Calculated properties

* Co2Cu2NiAg (Amm2), 1 + 1 superlattice: DFT-r2SCAN (remark: doubtful: it relaxed to a cell whose proportions differ from the given one's by over 8%) electronic DOS in a window of about ±0.4 eV centered on the Fermi energy 0.658 states/eV per atom, degree of spin polarisation around EF -56.61 %, largest single-site spin moment (m_max) 1.946 μB
* ScInTeSe (#6), m/n superlattice, m = 1, n = 1: DFT-r2SCAN electronic DOS in a window of about ±0.4 eV centered on the Fermi energy 0.475 states/eV per atom
* Ta6RhSb (Pm-3), 1 + 1 superlattice: MS-B86bl electronic DOS in a window of about ±0.4 eV centered on the Fermi energy 1.035 states/eV per atom
* D022 VPd3: DFT-PBEsol electronic DOS in a window of about ±0.4 eV centered on the Fermi energy 0.900 states/eV per atom, degree of spin polarisation around EF 15.32 %, largest single-site spin moment (m_max) 0.348 μB
* Ti (#229): N12-SX electronic DOS in a window of about ±0.4 eV centered on the Fermi energy 1.676 states/eV per atom
* Co2PtPdCuSi (#25), m/n superlattice, m = 1, n = 1: PBEsol+SOC electronic DOS in a window of about ±0.4 eV centered on the Fermi energy 0.987 states/eV per atom, largest single-site spin moment (m_max) 1.276 μB, largest orbital moment magnitude on any atom 0.092 μB
* LaCoIn2Bi (#123): DFT (LDA) electronic DOS in a window of about ±0.4 eV centered on the Fermi energy 0.686 states/eV per atom
* Cu2SiGeAs2Te2 (#160), m/n superlattice, m = 1, n = 1: OFR2 electronic DOS in a window of about ±0.4 eV centered on the Fermi energy 0.294 states/eV per atom
* NaLiTi2S4 (#10), m/n superlattice, m = 1, n = 1: r2SCAN+rVV10 electronic DOS in a window of about ±0.4 eV centered on the Fermi energy 0.523 states/eV per atom
* CoCuPtAl2 (#25), m/n superlattice, m = 1, n = 1: DFT-PBEsol electronic DOS in a window of about ±0.4 eV centered on the Fermi energy 0.569 states/eV per atom
* NbVFe (#123), m/n superlattice, m = 1, n = 1: v2-sregTM (remark: doubtful) electronic DOS in a window of about ±0.4 eV centered on the Fermi energy 0.844 states/eV per atom, degree of spin polarisation around EF 24.38 %, largest single-site spin moment (m_max) 1.559 μB
* PdNiIn2Bi (#156): DFT-HSE06 electronic DOS in a window of about ±0.4 eV centered on the Fermi energy 0.372 states/eV per atom
* Zn4Ga2MgAl (#12), m/n superlattice, m = 1, n = 1: DFT-PBEsol electronic DOS in a window of about ±0.4 eV centered on the Fermi energy 0.302 states/eV per atom
* Ti4Cu3Ni3 (#65), m/n superlattice, m = 1, n = 1: DFT-r2SCAN electronic DOS in a window of about ±0.4 eV centered on the Fermi energy 0.685 states/eV per atom, degree of spin polarisation around EF 14.28 %, largest single-site spin moment (m_max) 0.579 μB
* Ti3Si (Pmmn): DFT-r2SCAN (remark: doubtful: the average over energy may be far from the value at the Fermi level itself, and can even change the other way) electronic DOS in a window of about ±0.4 eV centered on the Fermi energy 0.827 states/eV per atom
* TaNbGaC (Pm), 1 + 1 superlattice: DFT-PBEsol electronic DOS in a window of about ±0.4 eV centered on the Fermi energy 0.333 states/eV per atom